Computed values

1. a-Ga-Zn-O (cation ratio Ga:Zn = 5:1), Ga atom (bonded to 4 O; 2.84 Å from the defect) at an O vacancy holding two H (charge +2; as one H on metal and a hydroxyl; the missing O was bonded to 3 Ga; nearest metals Ga at 1.6 Å, Ga at 2.6 Å, Ga at 3.0 Å, Ga at 3.3 Å and Ga at 3.3 Å): HSE06 on r2SCAN geometries (remark: such values missed their lab check; a learned potential made the glass) quadrupole coupling C_Q of ⁷¹Ga -20.1 MHz
2. a-In-Ga-O (cation ratio In:Ga = 1:5), Ga atom (bonded to 5 O; 3.00 Å from the defect) at interstitial H (charge -1; as H on metal; nearest metals Ga at 1.6 Å, Ga at 2.1 Å, In at 2.9 Å, Ga at 3.0 Å and Ga at 3.0 Å): r2SCAN (remark: such values missed their lab check; a learned potential made the glass; usually not the lowest form at this charge) quadrupole coupling C_Q of ⁷¹Ga -12.0 MHz, field-gradient asymmetry η 0.54